## a-InGaZnO4 (cooling rate 270 K/ps), In atom (bonded to 6 O; 3.94 Å from the defect) at an O vacancy (charge +2; the missing O was bonded to 1 In, 1 Ga and 1 Zn; nearest metals Zn at 2.0 Å, In at 2.3 Å, Ga at 2.5 Å, Zn at 3.1 Å and In at 3.3 Å)
LAK on r2SCAN geometries results
remark: such values missed their lab check, which had only other elements; a learned potential made the glass
¹¹⁵In nuclear quadrupole coupling constant (C_Q): 146 MHz

## low-cristobalite SiO2(101) (single-silanol coverage: 4.9 nm⁻²), band of the bend of OH bonded to Si (the 3rd highest in wavenumber of 3 such; 3 modes per cell) at the reacting site before the step Hf-O-H* + ZrCl4 → Hf-O-ZrCl3* + HCl (earlier: HfCl4 binds at O-H and loses Cl as HCl, then H2O replaces the grafted group's Cl with OH, releasing HCl (three times)), 1.6 nm² surface cell
rev-vdW-DF2 results
remark: not checked against measurements; less sure, as it couples to atoms that were held
surface-normal component of the infrared intensity per cell: 77 km/mol

## diamond cubic Si (space group Fd-3m), Au on Si's site next to N on Si's site, charge -1, spin 1/2, about Cs symmetry, nucleus: Si with 4 Si at 2.31 to 2.36 Å, 3.83 Å from the atom with the most spin, mean of 2 alike
PBEsol on HSE06 geometries results
integrated spin magnetization in the atom's Voronoi volume: 0.019 electrons

## hydroxylated monoclinic HfO2(001), with 7.6 bridging OH per nm², reaction O-H* + WF6 → O-WF5* + HF (first ligand exchange), 1.06 nm² cell
transition-state theory on rev-vdW-DF2//r2SCAN+rVV10 results
remark: r2SCAN+rVV10 missed its lab check on barriers; a barrierless path may exist; other bonds change too; the saddle may be that of another motion
log10 of the rate constant of crossing the barrier in s⁻¹ (from an intermediate, 400 °C): 5.8

## amorphous phase of In-Ga-Zn-O with 1:4:1 cation stoichiometry, O atom (bonded to 1 In and 2 Ga; to 1 In and 3 Ga without the defect; 2.64 Å from the defect) at an O vacancy holding two H (charge +2; as one H on metal and a hydroxyl; the missing O was bonded to 3 Ga; nearest metals Ga at 1.8 Å, Ga at 2.4 Å, Ga at 2.8 Å, Ga at 2.9 Å and Ga at 3.1 Å)
LAK on r2SCAN geometries results
remark: such values missed their lab check; a learned potential made the glass
¹⁷O quadrupole coupling C_Q (eQV_zz/h): 3.29 MHz

## CH3NCH* + O* → CH3NC* + OH* step on the (0001) surface of Ru
RPBE//rev-vdW-DF2 results
remark: not checked against measurements
reaction energy for separately adsorbed reactants and products: 0.68 eV

## a rearranged form of amorphous Al2O3 with F, after adsorbing 3.6 HF per nm², 1.11 nm² cell
r2SCAN+rVV10 results
remark: a rebuilt layer, which a real surface needn't reach; one patch of a glass that a learned potential made
number of cleaved back bonds in the supercell: 7

## Mo(321) with adsorbed SiHCl3
detailed balance with unit sticking on rev-vdW-DF2 results
remark: this method missed its lab check on binding energies; some starts fell apart, so it may be short-lived
log₁₀ of the desorption rate coefficient in s⁻¹ at 200 °C: 7.1
log₁₀ of the desorption rate coefficient in s⁻¹ at 300 °C: 8.6
log₁₀ of the desorption rate coefficient in s⁻¹ at 400 °C: 9.6